Computed values

Ba-Rh-Zn compound BaRhZn₂ [R3m] | PBEsol | elastic Debye temperature 200.8 K
Rb₅H₄Cl [Immm] | PBEsol (remark: without LO-TO splitting) | top optical phonon 677 cm-1
Sn₄PN₇ [R3] | r²SCAN | mean electron mass 0.43 m_e
cadmium zinc sulfide (CdZn₂S₃) [P31m] | PBEsol | energy of formation -0.75 eV/atom